DFT results

| Compound | System | Theory | Remark | Distance from the attacked Ti to the leaving O [Å] | Distance from the attacked Ti to the molecule's O [Å] | Distance from the molecule's O to the transferred H [Å] | Distance from the leaving O to the transferred H [Å] |
|---|---|---|---|---|---|---|---|
| SrTiO₃ glass | reaction Ti-O + H2O → Ti-OH + H-O of one molecule with one Ti-O bond, at one 1.83 Å bond picked as typical, with the attacked Ti bonded to 5 O, and the leaving O to 2 Ti and 2 Sr at angles of 90°, 94° and 129° to the bond, with the molecule beside it, before it reacts | r2SCAN+rVV10 | a learned potential made the glass; other bonds change too | 1.88 | 3.24 | 0.99 | 3.36 |